1. scheelite-type YAsO4 (I4_1/a): DFT-r2SCAN closest As–O contact distance 1.70 Å, closest Y–O contact distance 2.34 Å
2. CaPdZnGa2 (I-4m2): DFT-r2SCAN closest Pd–Ga contact distance 2.52 Å, closest Zn–Ga contact distance 2.52 Å, closest Ca–Ga contact distance 3.25 Å
3. sodalite-type Ca4Al6O12Te: DFT-r2SCAN closest Al–O contact distance 1.75 Å, closest Ca–O contact distance 2.28 Å, closest Ca–Te contact distance 3.12 Å
4. Mg3(AsO4)2 (I-4): DFT-r2SCAN closest As–O contact distance 1.67 Å, closest Mg–O contact distance 2.00 Å
5. Cs2Cu2HgCl6 (C2/m): r2SCAN+rVV10 closest Cu–Cl contact distance 2.21 Å, closest Hg–Cl contact distance 2.66 Å, closest Cs–Cl contact distance 3.53 Å
6. Rh2IrPt2 (Immm): DFT-r2SCAN closest Rh–Rh contact distance 2.64 Å, closest Ir–Pt contact distance 2.71 Å, closest Rh–Ir contact distance 2.71 Å
7. Na3CeY2O6 (C2/m): r2SCAN+U closest Y–O contact distance 2.29 Å, closest Ce–O contact distance 2.39 Å, closest Na–O contact distance 2.46 Å
8. LiEuSiO4 (P2_1/c): DFT-r2SCAN closest Si–O contact distance 1.63 Å, closest Li–O contact distance 1.94 Å, closest Eu–O contact distance 2.32 Å
9. Ti3MoGa2 (P4/mmm): DFT-r2SCAN closest Ti–Mo contact distance 2.70 Å, closest Ti–Ga contact distance 2.72 Å
10. InOF (P41212): DFT-r2SCAN closest In–O contact distance 2.06 Å, closest In–F contact distance 2.23 Å
11. ErPtZn (Pnma): DFT-r2SCAN closest Pt–Zn contact distance 2.65 Å, closest Er–Pt contact distance 2.86 Å
12. Ca3BiTe (Cmce): r2SCAN+rVV10 closest Ca–Te contact distance 3.07 Å, closest Ca–Bi contact distance 3.22 Å